First-principles data

| Formula | Space group | Theory | Result |
|---|---|---|---|
| SrNiAs2 | Cmcm, #63 | r2SCAN | Fermi-level DOS projected onto Sr 4d orbitals (per eV per Sr atom) 0.14; Fermi-level DOS projected onto Ni 3d orbitals (per eV per Ni atom) 0.48; Fermi-level DOS projected onto As 4s orbitals (per eV per As atom) 0.031; Fermi-level DOS projected onto As 4p orbitals (per eV per As atom) 0.29 |
| PbCl2-type ThO2 | - | r2SCAN+SOC | split-off energy Δ_so 0.34 eV; energy separation of the spin-split valence bands 0.00 meV; valence-band spin-splitting strength α_v 0.00 eV Å; spin-orbit-induced spin splitting in the conduction band 0.00 meV; conduction-band spin-splitting constant α 0.00 eV Å |